Ba5Te3SSe (Cm), +5.4% [001]/[010] shear strain
functional: PET-OMAD-S (machine-learned potential)
E_strain: 9.483 meV/atom
tangential stress: 1.487 GPa

CsTiO6Cl (P312), biaxially strained by -2.4% in the (0001) plane
functional: PET-OMAD-S (machine-learned potential)
E_strain: 13.90 meV/atom
average in-plane stress (tensile positive): -6.289 GPa

Ga2Te5 (I4/m), +2.25% uniaxial strain along [100]
functional: MACE-MPA-0 (machine-learned potential)
E_strain: 1.564 meV/atom
σ (uniaxial, tension positive): 0.659 GPa

Sn4Se3Te (R-3m), biaxially strained by +1.5% in the (0001) plane, cell otherwise fixed
functional: DFT-PBEsol
E_strain: 4.492 meV/atom
average in-plane stress (tensile positive): 1.698 GPa

GeSi3 (P-4m2), -0.75% biaxial strain in the (001) plane
functional: rSCAN
E_strain: 1.297 meV/atom
average in-plane stress (tensile positive): -1.352 GPa

SrCa3O4 (Pm-3m), biaxially strained by +2% in the (001) plane
functional: vdW-DF-C09
E_strain: 8.343 meV/atom
average in-plane stress (tensile positive): 4.444 GPa

Ag2HgGeTe4 (I-4), +1.5% biaxial strain in the (001) plane
functional: DFT (r2SCAN)
E_strain: 1.634 meV/atom
average in-plane stress (tensile positive): 0.532 GPa

Zn2Ga2O5 (R3m), biaxially strained by +3% in the (10-10) plane
functional: DFT-PBEsol
E_strain: 13.36 meV/atom
average in-plane stress (tensile positive): 6.490 GPa

Ca2SSe (R-3m), -1.5% uniaxial strain along [0001]
functional: PET-MAD-S 1.6 (machine-learned potential)
E_strain: 1.274 meV/atom
σ (uniaxial, tension positive): -1.080 GPa

AlB2PAs2 (Imm2), ε_[010] = +2.4%, uniaxial
functional: DFT-PBEsol
E_strain: 5.732 meV/atom
σ (uniaxial, tension positive): 4.871 GPa

Hg5SSeTe3 (R3m), ε_[0001] = +1%, uniaxial
functional: SOGGA
E_strain: 0.545 meV/atom
σ (uniaxial, tension positive): 0.574 GPa

Al2AsSb (I-42d), biaxially strained by +2.4% in the (001) plane, cell otherwise fixed
functional: DFT (r2SCAN)
E_strain: 13.09 meV/atom
average in-plane stress (tensile positive): 3.198 GPa

gamma-Ge3N4 (Fd-3m), +1.5% uniaxial strain along [111]
functional: DFT (r2SCAN)
E_strain: 3.751 meV/atom
σ (uniaxial, tension positive): 8.041 GPa

rock-salt CaO (Fm-3m), -3% biaxial strain in the (111) plane, other dimensions held
functional: PET-OMAD-S (machine-learned potential)
E_strain: 21.68 meV/atom
average in-plane stress (tensile positive): -9.115 GPa

gamma-InSe, biaxially strained by -3% in the (0001) plane
functional: r2SCAN+D3(BJ)
E_strain: 15.44 meV/atom
average in-plane stress (tensile positive): -2.892 GPa

GaAs (P42/mnm), +3.6% biaxial strain in the (001) plane
functional: Tersoff (force field)
E_strain: 14.71 meV/atom
average in-plane stress (tensile positive): 2.866 GPa

zinc-blende ZnSe, ε_[001] = +3%, uniaxial
functional: SOGGA
E_strain: 3.067 meV/atom
σ (uniaxial, tension positive): 1.546 GPa

LiZnP (F-43m), biaxially strained by -3% in the (111) plane
functional: DFT (r2SCAN)
E_strain: 16.78 meV/atom
average in-plane stress (tensile positive): -5.782 GPa

Na2CaHfTe4 (P2/m), biaxially strained by -0.8% in the (001) plane
functional: DFT (r2SCAN)
E_strain: 0.879 meV/atom
average in-plane stress (tensile positive): -0.582 GPa

W (Im-3m), ε_[110] = +2.25%, uniaxial
functional: OFR2
remark: doubtful
E_strain: 8.703 meV/atom

B2NP (I-42d), ε_[100] = -2%, uniaxial
functional: DFT-PBEsol
E_strain: 4.822 meV/atom
σ (uniaxial, tension positive): -8.858 GPa

B1 NaCl, biaxially strained by +0.8% in the (110) plane
functional: DFT-PBEsol
E_strain: 0.420 meV/atom
average in-plane stress (tensile positive): 0.385 GPa

GeSiC (P3m1), ε_[0001] = -2%, uniaxial
functional: DFT (r2SCAN)
remark: doubtful
E_strain: 5.000 meV/atom

RaMgPH (P3m1), biaxially strained by -0.5% in the (0001) plane
functional: r2SCAN+D3(BJ)
E_strain: 0.415 meV/atom
average in-plane stress (tensile positive): -0.590 GPa